Zn7AlOF15 (Pmm2)
functional: an optimally tuned hybrid (PBE-based)
tuned short-range Fock exchange fraction α: 34.0 %
quadratic spread of the Wannier function used to tune the functional: 0.87 Å²